First-principles data

r²SCAN gives AlB<sub>4</sub>N<sub>5</sub> in I-4m2 (under 5 GPa pressure) a cell volume per atom of 6.6 Å^3/atom.

r²SCAN gives Pt<sub>6</sub>Ag<sub>2</sub>B in Fm-3m a ρ(300 K) of 21.5 micro-ohm cm.